| compound | space group | system | functional | distance from B to In (the 2nd nearest In) [Å] | stretching force constant between B and In (the 2nd nearest In) [eV/Å²] |
|---|---|---|---|---|---|
| bixbyite In2O3 | #206 | boron interstitial defect (B_i), charge state +3 | PBEsol | 2.71 | 4.6 |